(110)-oriented GaSbSr surface [Pnma], film thickness 8.3 Å / r2SCAN meta-GGA / mean distance to the nearest neighbour 2.916 Å / distance between the film's outermost nuclei 7.706 Å / shortest distance between two atoms 2.686 Å
Ge6Ir7Mn4 [Im-3m], point defect Fe_Mn, 1 out of 8 / r2SCAN meta-GGA (remark: not the ground state) / substitution energy 1.32 eV
(11-20)-oriented CdSe3TeZn3 surface [P3m1], film thickness 4.1 Å / DFT (PBEsol) / electron affinity 3.31 eV
CaY2Se4 [Imma] / DFT (PBEsol) / bulk modulus 46 GPa
InS4Sb [P2/m], isolated sheet, 3 layers thick / GLLB-SC / theoretical smallest direct gap 1.436 eV
Ag4Au5Zn4 [I4/m] / DFT (PBEsol) (remark: without LO-TO splitting) / highest zone-center phonon frequency 175 cm-1
GeNiPd [P4/nmm], point defect He_i (q = 0), 24-atom host supercell / r2SCAN meta-GGA / density of states within about 0.4 eV of the Fermi level 0.228 states/eV per atom
Ga7AlTeSe7 [P3m1], neutral Ga vacancy (site 4 of 7), 48-atom cell / rVV10 (remark: doubtful) / net spin moment of the cell 0.229 μB / largest spin moment on one atom 0.015 μB
(11-20)-oriented Ba2GePd surface [R3m], film thickness 4.5 Å / PET-MAD-S 1.6 (machine-learned potential) / surface energy 0.53 J/m2
AgAu2Zn [R-3m] / r²SCAN+SOC / density of states within about 0.2 eV of the Fermi level 0.247 states/eV per atom / mean Fermi velocity 11.78 10⁵ m/s
Al5P4Sb [Cm], neutral P vacancy (site 3 of 4), 50-atom cell, from the pure elements / DFT (PBEsol) / formation energy 3.92 eV
Cl5Cs2Tl [I4mm], point defect V_Tl (q = 0), 32-atom host supercell / r2SCAN meta-GGA / theoretical widest gap near the Fermi level 1.207 eV / theoretical gap between filled and empty levels 0.891 eV
(110)-oriented GaNbPd surface [I4mm], film thickness 8.2 Å / HSE06 hybrid DFT / density of states within about 0.2 eV of the Fermi level 0.498 states/eV per atom
CdHg2Te5Zn2 [P1], point defect Sn_Zn (site 2 of 2), 1 out of 6 / r²SCAN+D3(BJ)-ATM / net spin moment of the cell 0.000 μB / largest spin moment on one atom 0.000 μB
Hg2Zn3S5 [Imm2], (100) surface, 3.9 Å film / DFT (PBEsol) / ionization energy 5.91 eV
CaScCu2Ga2 [P-3m1], neutral Ca vacancy, 36-atom cell, from the pure elements / PET-MAD-S 1.6 (machine-learned potential) / formation energy 3.18 eV